Simulation summary

Q: What does r²SCAN+rVV10 give for As2CrSnSr (R-3m)?
A: The atomic volume is 25.2 Å^3/atom.

Q: What does r2SCAN give for Sr3MoTe5 (I4/mcm)?
A: The atomic volume is 34.5 Å^3/atom.

Q: What does r2SCAN give for chalcopyrite As2BeSi?
A: The atomic volume is 18.9 Å^3/atom.

Task: estimate the r2SCAN result for Cr2NiS4 (C2/m).
Answer: atomic volume 16.1 Å^3/atom

Q: What does PBEsol give for AlMn2Nb (Fm-3m)?
A: The atomic volume is 13.0 Å^3/atom.

Task: estimate the r²SCAN+rVV10 result for As2Au5Ti2 (Cm).
Answer: atomic volume 17.6 Å^3/atom

Task: estimate the r2SCAN result for SiTiW (Fmmm).
Answer: atomic volume 14.8 Å^3/atom

Q: What does r²SCAN+U give for O6TiV2 (Fdd2)?
A: The atomic volume is 11.1 Å^3/atom.

Task: estimate the r2SCAN result for InSi6 (Cmcm).
Answer: atomic volume 19.3 Å^3/atom

Task: estimate the r²SCAN+U+rVV10 result for FeHMnO3 (Pbcn).
Answer: atomic volume 9.7 Å^3/atom

Task: estimate the r2SCAN result for CaScCF (Pmmn).
Answer: atomic volume 16.1 Å^3/atom

Task: estimate the r2SCAN result for H4Hf2O4Ta (P2_1/m).
Answer: atomic volume 8.7 Å^3/atom

Q: What does r2SCAN give for O6RhWY (P-31c)?
A: The atomic volume is 11.6 Å^3/atom.

Task: estimate the r²SCAN+rVV10 result for Au4Bi2S (C2/m).
Answer: atomic volume 22.7 Å^3/atom

Q: What does r²SCAN+rVV10 give for OSeZn2 (I-42d)?
A: The atomic volume is 16.2 Å^3/atom.

Task: estimate the r²SCAN+rVV10 result for B6Sb (P-3m1).
Answer: atomic volume 11.1 Å^3/atom

Task: estimate the r2SCAN result for Hf3W3Tc3Zn (P4mm).
Answer: atomic volume 16.6 Å^3/atom

Q: What does r2SCAN give for CaMnHf2Se6 (P2/m)?
A: The atomic volume is 25.3 Å^3/atom.

Task: estimate the r²SCAN+U result for CoInLaO5 (P2_1/c).
Answer: atomic volume 13.8 Å^3/atom

Q: What does r²SCAN+U give for LiFe21O32 (C2)?
A: The atomic volume is 10.8 Å^3/atom.

Task: estimate the r2SCAN result for InN3W (R-3).
Answer: atomic volume 12.1 Å^3/atom

Q: What does r2SCAN give for ThVC2 (P63/mmc)?
A: The atomic volume is 13.0 Å^3/atom.

Q: What does r2SCAN give for anti-CdI2-type OTi2 (P-3m1)?
A: The atomic volume is 12.1 Å^3/atom.

Q: What does r²SCANh give for O6PtY2Zr (C2/m)?
A: The atomic volume is 13.4 Å^3/atom.

Task: estimate the r2SCAN result for InSi (Cmc2_1).
Answer: atomic volume 23.9 Å^3/atom

Task: estimate the OFR2 result for FeGe2 (I4/mcm).
Answer: atomic volume 13.9 Å^3/atom

Q: What does r2SCAN give for AlGeMnTh (Cmcm)?
A: The atomic volume is 20.6 Å^3/atom.

Q: What does r2SCAN give for In2O3W (P1)?
A: The atomic volume is 17.8 Å^3/atom.

Q: What does r²SCAN+U give for Ni2PdO4 (Cmmm)?
A: The atomic volume is 10.7 Å^3/atom.

Q: What does r2SCAN give for Ca2Cu2Te3 (P-1) (no spin)?
A: The atomic volume is 27.1 Å^3/atom.

Task: estimate the r2SCAN result for B2Ba3 (I4/mmm).
Answer: atomic volume 40.9 Å^3/atom

Task: estimate the r²SCAN+rVV10 result for CdFe2S4 (P-3m1).
Answer: atomic volume 20.9 Å^3/atom